Calculated properties

Calculations on neutral interstitial H in TiIrAl3 (Pm-3m, No. 221) (30-atom supercell, referenced to the pure elements) with BLYP (remark: doubtful: it includes the strain energy of another functional's geometry) yield a defect formation enthalpy ΔHf of 1.03 eV.
Calculations on the (110) face of MgInSnBi (P4mm, No. 99) (t_film = 7.3 Å) with DFT-HSE06 (remark: doubtful: it includes the strain energy of another functional's geometry) yield a surface energy γ of 0.39 J m-2.
Calculations on a neutral Zn-on-Pd antisite defect in LaPdZnGe2 (I-4m2, No. 119) (calculated in a cell of 25 atoms) with DFT-r2SCAN (remark: doubtful: the average over energy may be far from the value at the Fermi level itself, and can even change the other way) yield an electronic density of states near the Fermi level (within about 0.4 eV) of 0.234 states/eV per atom.
Calculations on a (010) film of Hf2Co2Zn (thickness ≈ 10 Å, indices referred to the ordered cell, Cu substituted for the outermost Co) with DFT-HSE06 yield a theoretical band gap of 0.00 eV.
Calculations on GeHfO3 (R3m, No. 160) with rev-vdW-DF2 yield a hole effective mass mh* harmonically averaged over directions of 1.485 m_e.
With DFT (LDA), we obtain for Pb substituting for Sc in delafossite ScCuO2 (R-3m) (1 in 13) (remark: doubtful: the moment doesn't fit the electron count, so bands are partly filled on this k-mesh) a net spin magnetic moment per cell of 0.849 μB and a largest atomic spin magnetic moment of 0.134 μB.
Calculations on a neutral missing W atom (10-fold site) in W2B3 (Imm2, No. 44) (in the boron-rich limit, using a cell of 25 atoms) with DFT (LDA) (remark: doubtful: it includes the strain energy of another functional's geometry) yield a defect formation enthalpy ΔHf of 1.81 eV.
Calculations on a neutral Fe-on-Nb antisite defect in NbFeIr2 (P4/mmm, No. 123) (32-atom supercell, referenced to the pure elements) with DFT-r2SCAN yield a defect formation enthalpy ΔHf of 1.61 eV.